Simulation summary

hexagonal PPb₃Zr₅ in No. 193, neutral Pb vacancy, 36-atom supercell, referenced to the pure elements
functional: DFT (r2SCAN)
formation energy: 3.29 eV

trigonal Br₆HgRbSc in No. 149, neutral interstitial H, 27-atom supercell, referenced to the pure elements
functional: DFT (LDA)
remark: doubtful: it includes the strain energy of another functional's geometry
formation energy: 1.40 eV

trigonal C₃GeSi₃Sn in No. 156, neutral Ge self-interstitial, 48-atom supercell, referenced to the pure elements
functional: PET-OMat-S (machine-learned potential)
remark: doubtful: the cells may differ in a second way, such as a distortion that only some of them made, so their differences needn't come from the stated change
formation energy: 0.00 eV

cubic CrH₆K₃ in No. 225, neutral Cr self-interstitial, 40-atom supercell, referenced to the pure elements
functional: DFT-PBEsol
formation energy: 3.72 eV

Ta3W2N5 in Amm2, neutral N vacancy (site 3 of 5), 50-atom cell, from the pure elements
functional: DFT-PBEsol
formation energy: 2.86 eV

Co3NiP4 in Pm, neutral Ni vacancy, 32-atom cell, from the pure elements
functional: DFT-PBEsol
formation energy: 1.19 eV

InGa6P3Sb4 in Cm, neutral Sb-on-Ga antisite (site 1 of 6), 42-atom cell, from the pure elements
functional: optB88-vdW
remark: doubtful: it includes the strain energy of another functional's geometry
formation energy: 1.64 eV

orthorhombic Nb₂Se₈TaW in No. 25, neutral Nb vacancy (site 1 of 2), 48-atom supercell, referenced to the pure elements
functional: rVV10
remark: doubtful: this method may have relaxed the cell to another structure than the given one
formation energy: 3.99 eV